First-principles data

At the r2SCAN with a full core hole level, an O atom (of a hydroxyl; neighbours Ga at 1.93 Å (which has 4 O), Ga at 1.95 Å (5 O); H at 0.978 Å; 0.98 Å from the defect) at interstitial H (charge +1; as a hydroxyl; nearest metals Ga at 2.4 Å, Ga at 2.5 Å, Zn at 2.7 Å, Ga at 3.0 Å and Ga at 3.1 Å) in amorphous InGaZnO4 (broadening width 1 eV, energies corrected to reproduce the experimental peak in ZnO) (remark: such values missed their lab check; a learned potential made the glass) shows an onset energy of the oxygen K-edge NEXAFS spectrum at the 0.25 Mb level of 534.45 eV, a center of gravity of the O K-edge absorption from 528 to 548 eV of 539.16 eV, a 1st peak energy in O K-XANES (of 2 peaks) of 536.8 eV and an energy of the 2nd of 2 maxima in the oxygen K-edge X-ray absorption spectrum of 538.5 eV.